Task: estimate the DFT (r2SCAN) result for Hf4Co3Ru [I4/mmm].
Answer: imaginary dielectric function ε2 (interband only) at 3 eV 19 and imaginary dielectric function ε2 (interband only) at 5 eV 12

Task: estimate the DFT (r2SCAN) result for ScRuB4 [Pbam].
Answer: imaginary dielectric function ε2 (interband only) at 0.5 eV 39, imaginary dielectric function ε2 (interband only) at 0.75 eV 30, imaginary dielectric function ε2 (interband only) at 1 eV 24, imaginary dielectric function ε2 (interband only) at 1.25 eV 20, imaginary dielectric function ε2 (interband only) at 1.5 eV 16 and imaginary dielectric function ε2 (interband only) at 2 eV 15

Q: What does DFT (r2SCAN) give for ScRuSb [Pnma]?
A: The imaginary dielectric function ε2 (interband only) at 0.5 eV is 13, the imaginary dielectric function ε2 (interband only) at 0.75 eV is 28, the imaginary dielectric function ε2 (interband only) at 1 eV is 30, the imaginary dielectric function ε2 (interband only) at 1.25 eV is 29, the imaginary dielectric function ε2 (interband only) at 1.5 eV is 22 and the imaginary dielectric function ε2 (interband only) at 2 eV is 21.

Q: What does DFT (r2SCAN) give for La6CuAl [I4/mmm]?
A: The imaginary dielectric function ε2 (interband only) at 3 eV is 9.6 and the imaginary dielectric function ε2 (interband only) at 5 eV is 3.8.

Task: estimate the DFT (r2SCAN) result for MgVRh [I4/mmm].
Answer: imaginary dielectric function ε2 (interband only) at 0.5 eV 30, imaginary dielectric function ε2 (interband only) at 0.75 eV 34, imaginary dielectric function ε2 (interband only) at 1 eV 41, imaginary dielectric function ε2 (interband only) at 1.25 eV 47, imaginary dielectric function ε2 (interband only) at 1.5 eV 44 and imaginary dielectric function ε2 (interband only) at 2 eV 31

Task: estimate the DFT (r2SCAN) result for ScPd4Ga [C2/m].
Answer: imaginary dielectric function ε2 (interband only) at 3 eV 13 and imaginary dielectric function ε2 (interband only) at 5 eV 8.3

Q: What does DFT (r2SCAN) give for Y3PdSi3 [C2/m]?
A: The imaginary dielectric function ε2 (interband only) at 0.5 eV is 47, the imaginary dielectric function ε2 (interband only) at 0.75 eV is 38, the imaginary dielectric function ε2 (interband only) at 1 eV is 27, the imaginary dielectric function ε2 (interband only) at 1.25 eV is 15, the imaginary dielectric function ε2 (interband only) at 1.5 eV is 13 and the imaginary dielectric function ε2 (interband only) at 2 eV is 14.

Task: estimate the DFT (r2SCAN) result for Li17Ag3Sn6 [P31m].
Answer: imaginary dielectric function ε2 (interband only) at 0.5 eV 16, imaginary dielectric function ε2 (interband only) at 0.75 eV 10, imaginary dielectric function ε2 (interband only) at 1 eV 4.6, imaginary dielectric function ε2 (interband only) at 1.25 eV 5.0, imaginary dielectric function ε2 (interband only) at 1.5 eV 6.6 and imaginary dielectric function ε2 (interband only) at 2 eV 12

Task: estimate the DFT (r2SCAN) result for Y2RhAl8 [P4/mmm].
Answer: imaginary dielectric function ε2 (interband only) at 0.5 eV 27, imaginary dielectric function ε2 (interband only) at 0.75 eV 21, imaginary dielectric function ε2 (interband only) at 1 eV 22, imaginary dielectric function ε2 (interband only) at 1.25 eV 31, imaginary dielectric function ε2 (interband only) at 1.5 eV 26 and imaginary dielectric function ε2 (interband only) at 2 eV 24

Q: What does DFT (r2SCAN) give for Y4SnPS2 [P2/m]?
A: The imaginary dielectric function ε2 (interband only) at 3 eV is 8.5 and the imaginary dielectric function ε2 (interband only) at 5 eV is 6.7.

Task: estimate the DFT (r2SCAN) result for Hf4Ni3Ir [Pmm2].
Answer: imaginary dielectric function ε2 (interband only) at 3 eV 13 and imaginary dielectric function ε2 (interband only) at 5 eV 9.8

Q: What does DFT (r2SCAN) give for YSi [Cmcm]?
A: The imaginary dielectric function ε2 (interband only) at 0.5 eV is 49, the imaginary dielectric function ε2 (interband only) at 0.75 eV is 28, the imaginary dielectric function ε2 (interband only) at 1 eV is 15, the imaginary dielectric function ε2 (interband only) at 1.25 eV is 15, the imaginary dielectric function ε2 (interband only) at 1.5 eV is 15 and the imaginary dielectric function ε2 (interband only) at 2 eV is 13.

Task: estimate the r2SCAN+rVV10 result for LaY2Te3 [P-3m1].
Answer: imaginary dielectric function ε2 (interband only) at 0.5 eV 8.5, imaginary dielectric function ε2 (interband only) at 0.75 eV 3.4, imaginary dielectric function ε2 (interband only) at 1 eV 2.4, imaginary dielectric function ε2 (interband only) at 1.25 eV 2.1, imaginary dielectric function ε2 (interband only) at 1.5 eV 2.7 and imaginary dielectric function ε2 (interband only) at 2 eV 2.8

Q: What does DFT (r2SCAN) give for YNi9Si3 [C2/m]?
A: The imaginary dielectric function ε2 (interband only) at 0.5 eV is 106, the imaginary dielectric function ε2 (interband only) at 0.75 eV is 67, the imaginary dielectric function ε2 (interband only) at 1 eV is 46, the imaginary dielectric function ε2 (interband only) at 1.25 eV is 34, the imaginary dielectric function ε2 (interband only) at 1.5 eV is 27 and the imaginary dielectric function ε2 (interband only) at 2 eV is 20.

Q: What does r2SCAN+rVV10 give for SrLaY2Se4 [P2/m]?
A: The imaginary dielectric function ε2 (interband only) at 0.5 eV is 36, the imaginary dielectric function ε2 (interband only) at 0.75 eV is 10, the imaginary dielectric function ε2 (interband only) at 1 eV is 3.7, the imaginary dielectric function ε2 (interband only) at 1.25 eV is 2.1, the imaginary dielectric function ε2 (interband only) at 1.5 eV is 1.9 and the imaginary dielectric function ε2 (interband only) at 2 eV is 2.2.

Q: What does DFT (r2SCAN) give for SrRh2InSn [P4/nmm]?
A: The imaginary dielectric function ε2 (interband only) at 3 eV is 7.6 and the imaginary dielectric function ε2 (interband only) at 5 eV is 4.1.

Q: What does DFT (r2SCAN) give for Pt5B2 [C2/c]?
A: The imaginary dielectric function ε2 (interband only) at 0.5 eV is 54, the imaginary dielectric function ε2 (interband only) at 0.75 eV is 40, the imaginary dielectric function ε2 (interband only) at 1 eV is 32, the imaginary dielectric function ε2 (interband only) at 1.25 eV is 23, the imaginary dielectric function ε2 (interband only) at 1.5 eV is 20 and the imaginary dielectric function ε2 (interband only) at 2 eV is 16.

Task: estimate the DFT (r2SCAN) result for Sc2NiPd [P4/mmm].
Answer: imaginary dielectric function ε2 (interband only) at 0.5 eV 28, imaginary dielectric function ε2 (interband only) at 0.75 eV 21, imaginary dielectric function ε2 (interband only) at 1 eV 15, imaginary dielectric function ε2 (interband only) at 1.25 eV 8.6, imaginary dielectric function ε2 (interband only) at 1.5 eV 5.8 and imaginary dielectric function ε2 (interband only) at 2 eV 7.1

Q: What does DFT (r2SCAN) give for Sc2NiS [Cmcm]?
A: The imaginary dielectric function ε2 (interband only) at 0.5 eV is 65, the imaginary dielectric function ε2 (interband only) at 0.75 eV is 36, the imaginary dielectric function ε2 (interband only) at 1 eV is 19, the imaginary dielectric function ε2 (interband only) at 1.25 eV is 18, the imaginary dielectric function ε2 (interband only) at 1.5 eV is 19 and the imaginary dielectric function ε2 (interband only) at 2 eV is 11.

Q: What does DFT (r2SCAN) give for V2MnCo3Ga2 [Pn-3m]?
A: The imaginary dielectric function ε2 (interband only) at 3 eV is 23 and the imaginary dielectric function ε2 (interband only) at 5 eV is 7.3.

Q: What does DFT (r2SCAN) give for Hf3Ti2Al4 [C2/m]?
A: The imaginary dielectric function ε2 (interband only) at 3 eV is 17 and the imaginary dielectric function ε2 (interband only) at 5 eV is 8.7.

Task: estimate the DFT (r2SCAN) result for CsCl-type IrGa.
Answer: imaginary dielectric function ε2 (interband only) at 3 eV 14 and imaginary dielectric function ε2 (interband only) at 5 eV 6.7

Q: What does DFT (r2SCAN) give for hcp Au?
A: The imaginary dielectric function ε2 (interband only) at 0.5 eV is 0.05, the imaginary dielectric function ε2 (interband only) at 0.75 eV is 0.08, the imaginary dielectric function ε2 (interband only) at 1 eV is 0.19, the imaginary dielectric function ε2 (interband only) at 1.25 eV is 0.62, the imaginary dielectric function ε2 (interband only) at 1.5 eV is 0.93 and the imaginary dielectric function ε2 (interband only) at 2 eV is 2.5.

Task: estimate the DFT (r2SCAN) result for MgCo3Al2 [P4/mmm].
Answer: imaginary dielectric function ε2 (interband only) at 0.5 eV 25, imaginary dielectric function ε2 (interband only) at 0.75 eV 22, imaginary dielectric function ε2 (interband only) at 1 eV 23, imaginary dielectric function ε2 (interband only) at 1.25 eV 27, imaginary dielectric function ε2 (interband only) at 1.5 eV 21 and imaginary dielectric function ε2 (interband only) at 2 eV 19

Task: estimate the DFT (r2SCAN) result for Y3Pt5 [Cmcm].
Answer: imaginary dielectric function ε2 (interband only) at 0.5 eV 55, imaginary dielectric function ε2 (interband only) at 0.75 eV 37, imaginary dielectric function ε2 (interband only) at 1 eV 32, imaginary dielectric function ε2 (interband only) at 1.25 eV 30, imaginary dielectric function ε2 (interband only) at 1.5 eV 28 and imaginary dielectric function ε2 (interband only) at 2 eV 24

Task: estimate the r2SCAN+rVV10 result for Te [Pm-3m].
Answer: imaginary dielectric function ε2 (interband only) at 3 eV 0.20 and imaginary dielectric function ε2 (interband only) at 5 eV 0.10

Task: estimate the DFT (r2SCAN) result for LaPdSn5 [P4/mmm].
Answer: imaginary dielectric function ε2 (interband only) at 3 eV 14 and imaginary dielectric function ε2 (interband only) at 5 eV 5.6

Q: What does r2SCAN+rVV10 give for AgTeCl [C2/m]?
A: The imaginary dielectric function ε2 (interband only) at 0.5 eV is 23, the imaginary dielectric function ε2 (interband only) at 0.75 eV is 7.1, the imaginary dielectric function ε2 (interband only) at 1 eV is 2.2, the imaginary dielectric function ε2 (interband only) at 1.25 eV is 1.4, the imaginary dielectric function ε2 (interband only) at 1.5 eV is 1.9 and the imaginary dielectric function ε2 (interband only) at 2 eV is 3.5.

Q: What does DFT (r2SCAN) give for Y4AsS3 [Pm-3m]?
A: The imaginary dielectric function ε2 (interband only) at 0.5 eV is 25, the imaginary dielectric function ε2 (interband only) at 0.75 eV is 4.6, the imaginary dielectric function ε2 (interband only) at 1 eV is 2.3, the imaginary dielectric function ε2 (interband only) at 1.25 eV is 1.5, the imaginary dielectric function ε2 (interband only) at 1.5 eV is 1.2 and the imaginary dielectric function ε2 (interband only) at 2 eV is 1.0.

Q: What does DFT (r2SCAN) give for Y2NiPt [P21/m]?
A: The imaginary dielectric function ε2 (interband only) at 0.5 eV is 46, the imaginary dielectric function ε2 (interband only) at 0.75 eV is 47, the imaginary dielectric function ε2 (interband only) at 1 eV is 32, the imaginary dielectric function ε2 (interband only) at 1.25 eV is 29, the imaginary dielectric function ε2 (interband only) at 1.5 eV is 25 and the imaginary dielectric function ε2 (interband only) at 2 eV is 17.

Task: estimate the r2SCAN+rVV10 result for MnTeS [P3m1].
Answer: imaginary dielectric function ε2 (interband only) at 3 eV 9.5 and imaginary dielectric function ε2 (interband only) at 5 eV 5.3

Task: estimate the DFT (r2SCAN) result for Y3Pd3Al8 [Immm].
Answer: imaginary dielectric function ε2 (interband only) at 0.5 eV 39, imaginary dielectric function ε2 (interband only) at 0.75 eV 35, imaginary dielectric function ε2 (interband only) at 1 eV 42, imaginary dielectric function ε2 (interband only) at 1.25 eV 38, imaginary dielectric function ε2 (interband only) at 1.5 eV 35 and imaginary dielectric function ε2 (interband only) at 2 eV 21